Computed values

- Sr2OCl2 (space group Cmmm), at 3 GPa: r²SCAN d_max from O to its first coordination shell 2.382 Å, volumetric strain -5.941 %
- ordered Ti₀.₅Hf₀.₅O₂ (space group Cmmm), -0.8% isotropic strain within the (001) plane: PBEsol d_max from O to its first coordination shell 2.073 Å, out-of-plane strain normal to (001) 0.548 %
- ramsdellite MnO2 (space group Pnma), +3% biaxial strain in the (001) plane: PBE d_max from O to its first coordination shell 1.939 Å, out-of-plane strain normal to (001) -3.946 %
- SnWO5 (space group Pmn21): PBEsol d_max from O to its first coordination shell 2.067 Å
- SnGeSi₂O₈ (space group Pmmm), [010] axis strained uniaxially by +0.8%: PBEsol d_max from O to its first coordination shell 2.211 Å, mean transverse strain ε_trans -0.066 %
- CrVO4-type iron(III) phosphate, +2% isotropic strain within the (001) plane: PBE d_max from O to its first coordination shell 1.579 Å, out-of-plane strain normal to (001) -1.454 %
- Ni₃Fe₃O₈ (space group Imm2): PBEsol (remark: doubtful) d_max from O to its first coordination shell 1.989 Å
- TiSiN2O (space group Cc), at 4 GPa: r²SCAN d_max from O to its first coordination shell 1.814 Å, volumetric strain -4.620 %
- ordered Ge₀.₅Si₀.₅O₂ (space group Imm2), at 5 GPa: r²SCAN d_max from O to its first coordination shell 1.739 Å, volumetric strain -12.79 %
- MoNb₃O₈ (space group C222), [001] axis strained uniaxially by +1.5%: PBEsol d_max from O to its first coordination shell 2.171 Å, mean transverse strain ε_trans -0.532 %
- lead zirconate titanate 50/50 (Pb₂ZrTiO₆) (space group Pmm2), -0.75% isotropic strain within the (001) plane: PBEsol d_max from O to its first coordination shell 2.095 Å, out-of-plane strain normal to (001) 1.346 %
- monoclinic aluminum orthoniobate, [001] axis strained uniaxially by +1%: PBEsol d_max from O to its first coordination shell 2.189 Å, mean transverse strain ε_trans -0.289 %
- CaCuV4O12 (space group P-1), +1.5% biaxial strain in the (001) plane: PBE d_max from O to its first coordination shell 2.322 Å, out-of-plane strain normal to (001) -0.618 %
- La3Y3TaNbO14 (space group P1): PBEsol d_max from O to its first coordination shell 2.443 Å
- TaTiO₄ (space group Pmn2₁), -1% isotropic strain within the (100) plane: PBE d_max from O to its first coordination shell 2.090 Å, out-of-plane strain normal to (100) 0.888 %
- KLaTi2O6 (space group Amm2), at 2 GPa: PBE d_max from O to its first coordination shell 2.032 Å, volumetric strain -1.547 %